Formula & Space group & Theory & Result \\
\hline
Rh4IrPt4 & I4/mmm & r²SCAN & imaginary dielectric function ε$_{2}$ (interband only) at 3 eV 14; imaginary dielectric function ε$_{2}$ (interband only) at 5 eV 4.0 \\
GaSnSe$_{2}$ & #140 & r²SCAN+rVV10 & imaginary dielectric function ε$_{2}$ (interband only) at 0.5 eV 19; imaginary dielectric function ε$_{2}$ (interband only) at 0.75 eV 7.2; imaginary dielectric function ε$_{2}$ (interband only) at 1 eV 5.6; imaginary dielectric function ε$_{2}$ (interband only) at 1.25 eV 5.3; imaginary dielectric function ε$_{2}$ (interband only) at 1.5 eV 3.9; imaginary dielectric function ε$_{2}$ (interband only) at 2 eV 2.6 \\
Ta$_{2}$FeB$_{2}$ & #71 & r²SCAN & imaginary dielectric function ε$_{2}$ (interband only) at 0.5 eV 45; imaginary dielectric function ε$_{2}$ (interband only) at 0.75 eV 38; imaginary dielectric function ε$_{2}$ (interband only) at 1 eV 35; imaginary dielectric function ε$_{2}$ (interband only) at 1.25 eV 32; imaginary dielectric function ε$_{2}$ (interband only) at 1.5 eV 26; imaginary dielectric function ε$_{2}$ (interband only) at 2 eV 18 \\
La$_{3}$Mg$_{7}$Sn$_{4}$ & #12 & r²SCAN & imaginary dielectric function ε$_{2}$ (interband only) at 0.5 eV 51; imaginary dielectric function ε$_{2}$ (interband only) at 0.75 eV 34; imaginary dielectric function ε$_{2}$ (interband only) at 1 eV 32; imaginary dielectric function ε$_{2}$ (interband only) at 1.25 eV 28; imaginary dielectric function ε$_{2}$ (interband only) at 1.5 eV 25; imaginary dielectric function ε$_{2}$ (interband only) at 2 eV 22 \\
Y$_{3}$PbC & #221 & r²SCAN & imaginary dielectric function ε$_{2}$ (interband only) at 3 eV 9.7; imaginary dielectric function ε$_{2}$ (interband only) at 5 eV 8.2 \\
Ti$_{2}$NbMn & #123 & r²SCAN & imaginary dielectric function ε$_{2}$ (interband only) at 0.5 eV 26; imaginary dielectric function ε$_{2}$ (interband only) at 0.75 eV 55; imaginary dielectric function ε$_{2}$ (interband only) at 1 eV 42; imaginary dielectric function ε$_{2}$ (interband only) at 1.25 eV 37; imaginary dielectric function ε$_{2}$ (interband only) at 1.5 eV 35; imaginary dielectric function ε$_{2}$ (interband only) at 2 eV 27 \\
YMg4Pd5 & P4/mmm & r²SCAN & imaginary dielectric function ε$_{2}$ (interband only) at 3 eV 6.4; imaginary dielectric function ε$_{2}$ (interband only) at 5 eV 4.6 \\
MgZnGa & #187 & r²SCAN & imaginary dielectric function ε$_{2}$ (interband only) at 0.5 eV 7.0; imaginary dielectric function ε$_{2}$ (interband only) at 0.75 eV 11; imaginary dielectric function ε$_{2}$ (interband only) at 1 eV 12; imaginary dielectric function ε$_{2}$ (interband only) at 1.25 eV 8.3; imaginary dielectric function ε$_{2}$ (interband only) at 1.5 eV 12; imaginary dielectric function ε$_{2}$ (interband only) at 2 eV 58 \\